compound  space group  method  result
C<sub>28</sub>H<sub>28</sub>Br<sub>2</sub>N<sub>2</sub>O<sub>12</sub>  P-1  r2SCAN+rVV10  hole effective mass at 19° from the c axis 2.0 m₀; effective hole mass along a direction 26° from the a axis 11 m₀; effective mass of holes at 14° to the ac-plane normal 38 m₀
C<sub>10</sub>H<sub>17</sub>ON  P1  r2SCAN+rVV10  effective hole mass along a direction 8° from the a axis 5.6 m₀; effective mass of holes at an angle of 13° to [011] 21 m₀
CeSe2I2  C2/m  r2SCAN+rVV10  m<sub>h</sub> at 8° to the (100) plane normal 3.1 m₀; hole effective mass at 8° from the c axis 4.8 m₀; effective mass of holes in the b direction 35 m₀
C12H12N2O5  P-1  r2SCAN+rVV10  m<sub>h</sub> at 21° to the (100) plane normal 5.5 m₀; hole effective mass at 20° from the b axis 15 m₀; hole effective mass m<sub>h</sub>* at 6° from the (001) normal 49 m₀
Er<sub>3</sub>CrS<sub>6</sub>  Pnnm  DFT-r2SCAN  effective mass of holes in the b direction 0.48 m₀; c-axis hole mass m<sub>h</sub>,c 0.87 m₀; m<sub>h</sub>* (∥ a) 2.9 m₀
BaV<sub>2</sub>(P<sub>2</sub>O<sub>7</sub>)<sub>2</sub>  C2/c  r2SCAN+U  hole effective mass at 3° from the c axis 5.5 m₀; m<sub>h</sub> at 3° to the (100) plane normal 38 m₀
K<sub>3</sub>Y<sub>3</sub>NpSe<sub>8</sub>  R-3m  r2SCAN+rVV10  m<sub>h</sub>* (ab plane) 4.1 m₀
Rb<sub>4</sub>HCl<sub>3</sub>  Cmmm  r2SCAN+rVV10  c-axis hole mass m<sub>h</sub>,c 3.2 m₀
NaCrP<sub>2</sub>S<sub>6</sub>  P2<sub>1</sub>/c  DFT-r2SCAN  effective mass of holes in the b direction 4.0 m₀; effective hole mass along a direction 3° from the a axis 8.1 m₀; hole effective mass m<sub>h</sub>* at 3° from the (001) normal 27 m₀
MgZn<sub>2</sub>S<sub>3</sub>  Imm2  DFT-r2SCAN  m<sub>h</sub>* (∥ a) 0.77 m₀; c-axis hole mass m<sub>h</sub>,c 1.1 m₀; effective mass of holes in the b direction 1.3 m₀
PaGeMoO<sub>6</sub>  P-31c  r2SCAN+U  m<sub>h</sub>* (ab plane) 4.8 m₀; c-axis hole mass m<sub>h</sub>,c 9.3 m₀
C6H6BBrO2  P-1  r2SCAN+rVV10  m<sub>h</sub>* (∥ a) 1.6 m₀; effective mass of holes at an angle of 13° to [011] 34 m₀